First-principles data

gas-phase electron–SnH₂Br collision process yielding the SnHBr⁺ fragment ion, a neutral H atom and 2 free electrons | r²SCAN-D4//ωB97X-D3(BJ) (remark: not checked against measurements) | thermochemical onset at 0 K 10.49 eV
V_O–S complex near the a-SiO₂/a-InGaZnO₄ interface, model 2, 0.4 Å deep in a-SiO₂, measured from interface 1 | DFT-r2SCAN (remark: one site in one model; includes a wider rearrangement of the stack; not checked against measurements) | passivation reaction energy (negative if exothermic) exchanging atoms with orthorhombic S8 (Fermi level at mid-gap of amorphous InGaZnO4) -1.51 eV | energy of the passivation reaction with H₂S that releases H₂ (negative = exothermic), E_F at midgap of amorphous InGaZnO₄ -1.22 eV
cubic carbon (Fd3̄m, #227), (111)[112̄] shear loading, all other σ_ij = 0 | DFT-r2SCAN (remark: on a k-mesh that may miss the band edges) | calculated bandgap under a shear strain of 0% 4.36 eV | calculated bandgap under a shear strain of 1.4% 4.07 eV | calculated bandgap under a shear strain of 3.5% 3.64 eV | calculated bandgap under a shear strain of 7% 2.87 eV | calculated bandgap under a shear strain of 10.5% 2.09 eV | calculated bandgap under a shear strain of 14% 1.28 eV
an extra Li atom in porous organosilicate glass (SiCOH) with two methyl groups to three Si, charge 0, mean over cells' lowest sites | DD-PBE0 on r²SCAN geometries (remark: not checked against measurements; the glass is a bond-switching model) | solution energy with a gas-phase Li atom as reference -0.38 eV
a-SiO₂ (4.1 Si-CH₃/nm²), N atom (in a molecule with no bond to the surface; bonded to H and 2 C; donating an H bond to O) of intact adsorbed imidazole, adsorbed at an areal density of 0.69/nm² | PBEsol ΔSCF on r²SCAN+rVV10 geometries (remark: its lab check passed, but had no case like this; one small patch, and a learned potential made the glass) | E_B(N 1s) (adsorbate-free surface E_vac = 0, calibrated to one experimental line) 405.10 eV
removal of one neutral oxygen atom from WO(OH)⁺ in vacuum to leave W(OH)⁺ | ωB97M-V//ωB97X-D3(BJ) (remark: not checked against measurements) | energy of dissociation at 0 K 6.84 eV
O dangling bond (backed by one Si) near the interface of SiO2 on Si0.75Ge0.25(110) strained to Si, 5.8 Å into the amorphous SiO2 from interface 1, Fermi level at the VBM of Si0.75Ge0.25, against H2 molecules | HISS (remark: one site in one model; not checked against measurements) | E_f from the H-passivated site, q = 0 3.24 eV | E_f from the H-passivated site, q = -1 2.79 eV
amorphous In-Ga oxide (In:Ga = 3:1), O atom (bonded to 3 In; 3.08 Å from the defect) at an O vacancy holding one H (charge -1; as H on metal; the missing O was bonded to 1 In and 2 Ga; nearest metals Ga at 1.7 Å, Ga at 1.9 Å, In at 2.0 Å, In at 3.2 Å and Ga at 3.2 Å) | HSE06 on r²SCAN geometries (remark: such values missed their lab check; a learned potential made the glass; it may ionize in a larger cell; metals trap two of the electrons, and in HSE06 such forms are almost never as stable as charge +1) | C_Q(¹⁷O) 5.56 MHz